Computed values

## LiCrMo2O8 (space group C2/m), element: Li
PBEsol+U+V (each end's U and V by linear response) results
mean voltage for removing all the Li, by PBEsol+U+V: 5.23 V